transition-state theory on optB88-vdW//r²SCAN+rVV10 (no better than guessing on published processes) run on bare W(110) vs. a-SiO₂ (4.1 OH/nm²), initial uptake of trichloro(cyclopentadienyl)hafnium after the inhibitor bis(dimethylamino)dimethylsilane (100 Pa; a full layer wherever it stays), precursor at 10 Pa (remark: r2SCAN+rVV10 missed its lab check on sticking probabilities; first steps on ideal surfaces, not a film's selectivity; one patch of a glass that a learned potential made; the limits are for a further step that takes 1 s or no time; the slab has a lower form; this approach missed its lab check on selectivity; uptake on SiO2 may be too high; uptake on W(110) may be too high) finished: lower bound on the uptake rate on W(110) relative to that on SiO₂ at 150 °C, as log10 = -7.9, orders of magnitude by which uptake on W(110) is faster than on SiO₂ at 150 °C, upper limit = -6.7